Calculated properties

monoclinic hafnia [P2_1/c], point defect Sc_Hf, charge -1
functional: DFT-r2SCAN
Sc off-site displacement Δr: 0.02 Å